Computed values

At the r²SCAN ΔSCF on r²SCAN+rVV10 geometries level, a surface Hf atom (bonded to 6 O; 1.9 Å below the surface's top heavy atom; one of 6 alike) of hydroxylated (-111) face of monoclinic-phase HfO2 bearing 2.3 terminal and 2.3 bridging OH groups per square nanometer (remark: its lab check passed, but had no case like this; less sure for a transition metal in a compound) shows a Hf 4f7/2 relative binding energy (substrate line set to zero) of 0.19 eV, an initial-state contribution to the substrate-referenced hafnium 4f7/2 binding-energy shift of 0.09 eV and a relaxation contribution to the Hf 4f7/2 chemical shift with respect to the substrate peak of 0.10 eV.